Simulation summary

Task: estimate the transition-state theory on ωB97M-V//r2SCAN+rVV10 result for the etch step (*Si)Ge(OH)3 + H2O(g) → *SiH + Ge(OH)4(g) (H2O breaking the last Ge-Si back bond) on Si(111) with one H on each top Si atom (1.15 nm^2 surface supercell) (remark: r2SCAN+rVV10 missed its lab check on barriers).
Answer: log10 of the gas-surface reaction rate per open site in s⁻¹ at 1 Torr and 25 °C, gas phase as the initial state -26.6, log10 of the gas-surface reaction rate per open site in s⁻¹ at 1 Torr and 250 °C, gas phase as the initial state -14.5, log10 of the gas-surface reaction rate per open site in s⁻¹ at 1 Torr and 600 °C, gas phase as the initial state -8.0, log10 of the unimolecular rate constant in s⁻¹ at 25 °C, adsorbed state to transition state -23.0, log10 of the unimolecular rate constant in s⁻¹ at 250 °C, adsorbed state to transition state -8.1 and log10 of the unimolecular rate constant in s⁻¹ at 600 °C, adsorbed state to transition state -0.2

Task: estimate the transition-state theory on rev-vdW-DF2//r2SCAN+rVV10 result for the etch step (*O)2GeF2 + HCl(g) → (*O)GeClF2 + *OH (HCl breaking the Ge-O back bond; once the site has reacted with 1 HF; Ge in place of the reacting Si atom) on α-cristobalite SiO2(101) with 4.9 single silanols per nm² (1.63 nm² cell) (remark: r2SCAN+rVV10 missed its lab check on barriers).
Answer: log10 of the elementary-step rate per free surface site in s⁻¹ from the gas at p = 1 Torr and T = 25 °C -6.8, log10 of the elementary-step rate per free surface site in s⁻¹ from the gas at p = 1 Torr and T = 250 °C -2.9, log10 of the elementary-step rate per free surface site in s⁻¹ from the gas at p = 1 Torr and T = 600 °C -0.7, common logarithm of the rate coefficient in s⁻¹ for crossing the barrier from the adsorbed state at 25 °C -2.8, common logarithm of the rate coefficient in s⁻¹ for crossing the barrier from the adsorbed state at 250 °C 3.6 and common logarithm of the rate coefficient in s⁻¹ for crossing the barrier from the adsorbed state at 600 °C 7.0

Q: What does transition-state theory on rev-vdW-DF2//r2SCAN+rVV10 give for the reaction PH3(g) + Cl* → PH2* + HCl(g) (exchange with a surface group; the two bonds swap partners) at a surface Ge atom next to Si on Si(001) surface with a 2×1 surface unit cell and Cl termination (periodic surface cell, 2.36 nm²) (remark: not checked against measurements)?
A: The common logarithm of the barrier-crossing frequency per free site, in s⁻¹, from the gas at 1 Torr and 400 °C is -2.0, the common logarithm of the barrier-crossing frequency per free site, in s⁻¹, from the gas at 1 Torr and 600 °C is -1.0, the common logarithm of the barrier-crossing frequency per free site, in s⁻¹, from the gas at 1 Torr and 800 °C is -0.3 and the common logarithm of the barrier-crossing frequency per free site, in s⁻¹, from the gas at 1 Torr and 1000 °C is 0.2.